HSE06 run on MgO (magnesium oxide), C_O, μ_tot(q = +6) = 0 μB, μ_tot(q = +5) = 1 μB (remark: it has rearranged away from the named sites; one charge is never the lowest (negative U); an unsure charge correction; such barriers missed their lab check, and real ones can be far lower) finished: Marcus activation energy for electron capture by the defect in charge state +6 = 2.11 eV, classical hole capture barrier at charge +5 from the configuration coordinate diagram = 0.58 eV, Marcus barrier for valence-band hole capture by the +5 charge state = 0.52 eV
HSE06 run on alpha-Al2O3 (R-3c), Pt on Al's site, net spin 1 μB at charge +2 and 0 μB at charge +1 (remark: from an extrapolated curve; such barriers missed their lab check, and real ones can be far lower) finished: Marcus barrier for valence-band hole capture by the +1 charge state = 0.18 eV
HISS run on β-Ga2O3 (C2/m), C on O's site next to a vacancy of O, on the O site with 3 Ga neighbours at a mean 1.91 Å and the O site with 4 Ga neighbours at a mean 2.01 Å, net spin 0 μB at charge 0 and 1 μB at charge -1 (remark: one charge is never the lowest (negative U); one vibration describes it poorly; the host also self-traps holes; from an extrapolated curve; such barriers missed their lab check, and real ones can be far lower) finished: Marcus barrier for valence-band hole capture by the -1 charge state = 0.58 eV
HISS run on c-BN, Co_B, μ_tot(q = +1) = 1 μB, μ_tot(q = 0) = 2 μB (remark: such barriers missed their lab check, and real ones can be far lower) finished: Marcus barrier for valence-band hole capture by the 0 charge state = 0.14 eV
HISS run on monoclinic ZrO2, Cl_O, O sublattice position coordinated by 3 Zr atoms, mean separation 2.09 Å, total spin magnetization 0 μB (charge state +3), 1 μB (charge state +2), metastable state of the +2 defect (remark: it has rearranged away from the named sites; the same atoms are lower as another defect; one charge is never the lowest (negative U); one vibration describes it poorly; the host also self-traps holes; from an extrapolated curve; such barriers missed their lab check, and real ones can be far lower) finished: Marcus barrier for valence-band hole capture by the +2 charge state = 0.39 eV
r2SCAN run on bixbyite In2O3, Zn_In-H_i associate, In sublattice position coordinated by 6 O atoms, mean separation 2.19 Å, total spin magnetization 1 μB (charge state +1), 0 μB (charge state 0), metastable state of the 0 defect (remark: from an extrapolated curve; such barriers missed their lab check, and real ones can be far lower) finished: Marcus activation energy for electron capture by the defect in charge state +1 = 0.61 eV
DD-r2SCAN run on anatase TiO2 (I41/amd, no. 141), Co_Ti, total magnetic moment 3 μB for q = 0 and 4 μB for q = -1, metastable configuration at q = 0 (remark: the same atoms are lower as another defect; a lower electronic state was found; the host also self-traps holes; such barriers missed their lab check, and real ones can be far lower) finished: Marcus barrier for valence-band hole capture by the -1 charge state = 0.00 eV
r2SCAN run on C (Fd-3m), Se on C's site, net spin 0 μB at charge 0 and 1 μB at charge -1, in a metastable form at charge 0 (remark: one charge would lose its carrier to a band; from an extrapolated curve; such barriers missed their lab check, and real ones can be far lower) finished: Marcus activation energy for electron capture by the defect in charge state 0 = 0.21 eV
HSE06 run on monoclinic HfO2, W_Hf-H_i associate, total magnetic moment 1 μB for q = +2 and 2 μB for q = +1, metastable configuration at q = +1 (remark: the pair isn't bound at some charges; the host also self-traps holes; such barriers missed their lab check, and real ones can be far lower) finished: Marcus barrier for valence-band hole capture by the +1 charge state = 1.35 eV
HISS run on CdTe (cadmium telluride), Pb_Cd, μ_tot(q = +1) = 1 μB, μ_tot(q = 0) = 0 μB (remark: such barriers missed their lab check, and real ones can be far lower) finished: Marcus activation energy for electron capture by the defect in charge state +1 = 1.11 eV, classical hole capture barrier at charge 0 from the configuration coordinate diagram = 0.18 eV, Marcus barrier for valence-band hole capture by the 0 charge state = 0.12 eV
r2SCAN run on 4H-SiC, F_C-V_C associate, kk configuration on C sites, total magnetic moment 1 μ_B for q = +2 and 0 μ_B for q = +1, metastable configuration for q = +1 (remark: such barriers missed their lab check, and real ones can be far lower) finished: Marcus activation energy for electron capture by the defect in charge state +2 = 0.73 eV, classical hole capture barrier at charge +1 from the configuration coordinate diagram = 0.23 eV, Marcus barrier for valence-band hole capture by the +1 charge state = 0.13 eV
r2SCAN run on HfZrO4 (Pc), interstitial O, net spin 0 μB at charge 0 and 1 μB at charge -1 (remark: a lower electronic state was found; one charge is never the lowest (negative U); the host also self-traps holes; from an extrapolated curve; such barriers missed their lab check, and real ones can be far lower) finished: Marcus barrier for valence-band hole capture by the -1 charge state = 0.08 eV
DD-r2SCAN run on GaN (gallium nitride), Sn_Ga-H_i associate, total magnetic moment 1 μB for q = +1 and 0 μB for q = 0, metastable configuration at q = +1 (remark: one charge is never the lowest (negative U); such barriers missed their lab check, and real ones can be far lower) finished: Marcus activation energy for electron capture by the defect in charge state +1 = 0.45 eV, classical hole capture barrier at charge 0 from the configuration coordinate diagram = 0.16 eV, Marcus barrier for valence-band hole capture by the 0 charge state = 0.03 eV
HISS run on Si, Bi_Si-C_i associate, total magnetic moment 0 μB for q = +1 and 1 μB for q = 0, metastable configuration at q = 0 (remark: such barriers missed their lab check, and real ones can be far lower) finished: Marcus barrier for valence-band hole capture by the 0 charge state = 0.97 eV
r2SCAN run on GaP (gallium phosphide), Sb_Ga, μ_tot(q = +2) = 0 μB, μ_tot(q = +1) = 1 μB (remark: such barriers missed their lab check, and real ones can be far lower) finished: Marcus activation energy for electron capture by the defect in charge state +2 = 0.79 eV, classical hole capture barrier at charge +1 from the configuration coordinate diagram = 0.24 eV, Marcus barrier for valence-band hole capture by the +1 charge state = 0.22 eV
HSE06 run on InGaZnO4 (P2/m), Al on Ga's site next to interstitial O, with its cations ordered, net spin 1 μB at charge +1 and 0 μB at charge 0 (remark: from an extrapolated curve; such barriers missed their lab check, and real ones can be far lower) finished: Marcus activation energy for electron capture by the defect in charge state +1 = 0.16 eV, classical hole capture barrier at charge 0 from the configuration coordinate diagram = 0.05 eV, Marcus barrier for valence-band hole capture by the 0 charge state = 0.07 eV
HSE06 run on C-type Y2O3, yttrium-site manganese, on the Y site with 6 O neighbours at a mean 2.28 Å, net spin 4 μB at charge 0 and 5 μB at charge -1 (remark: the carrier changes its orbital on the way; the host also self-traps holes; such barriers missed their lab check, and real ones can be far lower) finished: Marcus barrier for valence-band hole capture by the -1 charge state = 0.13 eV
HSE06 run on alpha-SnO (P4/nmm, no. 129), V_O, μ_tot(q = +1) = 1 μB, μ_tot(q = 0) = 0 μB (remark: one charge is never the lowest (negative U); from an extrapolated curve; such barriers missed their lab check, and real ones can be far lower) finished: Marcus activation energy for electron capture by the defect in charge state +1 = 0.00 eV, Marcus barrier for valence-band hole capture by the 0 charge state = 0.04 eV
HSE06 run on ZrSiO4 (I41/amd, no. 141), N_O, total magnetic moment 2 μB for q = +3 and 1 μB for q = +2, metastable configuration at q = +2 (remark: one charge is never the lowest (negative U); the same atoms are lower as another defect; such barriers missed their lab check, and real ones can be far lower) finished: Marcus activation energy for electron capture by the defect in charge state +3 = 1.32 eV, classical hole capture barrier at charge +2 from the configuration coordinate diagram = 0.00 eV, Marcus barrier for valence-band hole capture by the +2 charge state = 0.00 eV
DD-r2SCAN run on α-quartz SiO2 (P3221, no. 154), B_Si-Ge_Si associate, μ_tot(q = 0) = 1 μB, μ_tot(q = -1) = 0 μB (remark: the carrier changes its orbital on the way; one vibration describes it poorly; such barriers missed their lab check, and real ones can be far lower) finished: Marcus barrier for valence-band hole capture by the -1 charge state = 0.32 eV
r2SCAN run on AlN (aluminum nitride), Ir_Al, μ_tot(q = -1) = 3 μB, μ_tot(q = -2) = 2 μB (remark: such barriers missed their lab check, and real ones can be far lower) finished: Marcus activation energy for electron capture by the defect in charge state -1 = 0.01 eV, Marcus barrier for valence-band hole capture by the -2 charge state = 1.79 eV
DD-r2SCAN run on ZnO (zinc oxide), Ir_Zn, μ_tot(q = +2) = 1 μB, μ_tot(q = +1) = 2 μB (remark: such barriers missed their lab check, and real ones can be far lower) finished: Marcus activation energy for electron capture by the defect in charge state +2 = 0.04 eV, Marcus barrier for valence-band hole capture by the +1 charge state = 0.11 eV
HISS run on beta-Si3N4 (P63/m, no. 176), O_i-O_i associate, total magnetic moment 0 μB for q = 0 and 1 μB for q = -1, metastable configuration at q = -1 (remark: a lower electronic state was found; other motions may carry the capture; such barriers missed their lab check, and real ones can be far lower) finished: Marcus activation energy for electron capture by the defect in charge state 0 = 1.21 eV
r2SCAN run on rutile SnO2, Au_Sn, μ_tot(q = +1) = 0 μB, μ_tot(q = 0) = 1 μB (remark: the carrier changes its orbital on the way; such barriers missed their lab check, and real ones can be far lower) finished: Marcus activation energy for electron capture by the defect in charge state +1 = 0.04 eV, classical hole capture barrier at charge 0 from the configuration coordinate diagram = 0.01 eV, Marcus barrier for valence-band hole capture by the 0 charge state = 0.01 eV